Simulation summary

amorphous SiO2 with 4.1 OH per nm², band of the antisymmetric deformation of CH3 bonded to N (the lower in wavenumber of 2 such; 2 modes per cell) at the reacting site after the step O-H* + O-Hf(NEtMe)3* → (O)2Hf(NEtMe)2* + HNEtMe (earlier: Hf(NEtMe)4 binds at O-H and loses NEtMe as HNEtMe), 1.5 nm² cell / r2SCAN+rVV10 (remark: such values missed their lab check in r2SCAN+rVV10; one small patch, and a learned potential made the glass; the product may have lower forms) / harmonic wavenumber of the band's lowest mode 1446 cm-1 / harmonic wavenumber of the band's highest mode 1458 cm-1 / harmonic wavenumber (as seen by a field normal to the surface) 1458 cm-1 / harmonic wavenumber (as seen by a field parallel to the surface) 1452 cm-1